Simulation summary

1. ordered MgSn₀.₅Ge₀.₅N₂ (space group Pmn2₁), missing tin atom (VSn): r²SCAN with HSE06 band edges (remark: further charges may be stable) transition level above valence band (+4/+3) 0.22 eV, transition level below conduction band (+4/+3) 2.51 eV, transition level above valence band (+3/+2) 0.66 eV, transition level below conduction band (+3/+2) 2.07 eV, transition level above valence band (+2/+1) 1.51 eV, transition level below conduction band (+2/+1) 1.22 eV
2. wolframite-type indium niobate, niobium self-interstitial (Nbᵢ): DFT-HSE06 transition level above valence band (+2/+1) 3.47 eV, transition level below conduction band (+2/+1) 1.40 eV, transition level above valence band (+1/0) 3.95 eV, transition level below conduction band (+1/0) 0.93 eV, transition level above valence band (0/-1) 4.30 eV, transition level below conduction band (0/-1) 0.57 eV